Simulation summary

Zr2Be2SiB (P-62m) by r2SCAN → heat of formation -0.7 eV per atom
monoclinic TiSe2S (P2_1/m, No. 11) by r2SCAN+rVV10 → heat of formation -1.0 eV per atom
rhombohedral Tl2Sb4S (R-3m, No. 166) by r2SCAN+rVV10 → heat of formation -0.1 eV per atom
orthorhombic BiScIrO6 (Pna2_1, No. 33) by r2SCAN+rVV10 → heat of formation -1.8 eV per atom